DFT results

r2SCAN with independent particles and HSE06's gap, at 257 nm predicts that orthorhombic CaHfO<sub>3</sub> (Pnma, no. 62) (gap: HSE06, wavelength: 257, thickness: 500) has a refractive index at 257 nm, if that lies below the direct gap of 2.17 and a birefringence at 257 nm, if that lies below the direct gap of 0.025.